DFT results

According to r2SCAN+rVV10, the reaction WF6 → WF5* + F* (opening one of the surface's Si-O bonds) on amorphous SiO2 with 4.1 OH/nm² (surface cell area 1.45 nm²) (remark: one patch of a glass that a learned potential made; the slab has a lower form) has a d_TS(W–O) of the bond formed in the reaction of 1.98 Å, a d_TS(F–Si) of the bond formed in the reaction of 1.67 Å, a W–F separation at the saddle point for the bond that breaks of 2.24 Å, an O–Si separation at the saddle point for the bond that breaks of 2.18 Å and a lower limit on the imaginary-mode wavenumber at the TS of 78 cm^-1.